DFT results

alpha-quartz silica (space group P3<sub>2</sub>21), (v<sub>O</sub>–v<sub>O</sub>) defect complex, charge -1, spin 1/2, about C2 symmetry, nucleus: O with 2 Si at 1.60 to 1.68 Å, 3.83 Å from the atom with the most spin, mean of 2 alike; hybrid DFT (HSE06); isotropic hyperfine parameter a for ¹⁷O -47.4 MHz; ¹⁷O dipolar hyperfine coupling T (A∥ = a<sub>iso</sub> + 2T) -7.07 MHz; ¹⁷O NQCC -4.92 MHz; η<sub>EFG</sub> 0.31; local spin population from Voronoi analysis 0.049 electrons; atomic s spin population ρ<sub>s</sub> (PAW sphere) 0.005 electrons